Calculated properties

## CsKPb2Cl6 (R3)
r2SCAN+rVV10 results
E above hull: 42 meV atom⁻¹
cohesive energy per atom: 3.36 eV per atom
density ρ: 3.94 g/cm^3
E_form (SOC): -1.722 eV per atom

## CuSnSbO6 (P42nm)
r2SCAN shifted to the HSE06 gap results
ordinary-ray index of refraction at a wavelength of 589 nm: 2.77
refractive index for 589 nm light polarised parallel to the c-axis: 2.65